formula & space group & system & functional & remark & total energy with respect to the P$\bar{3}$m1 configuration with 10% unlike-atom pairs [meV/atom] \\
\hline
WSTe & P6$_3$mc, No. 186 & P3m1 site ordering, fraction of unlike pairs = 40% & optB88-vdW & doubtful: it includes the strain energy of another functional's geometry & -18.00 \\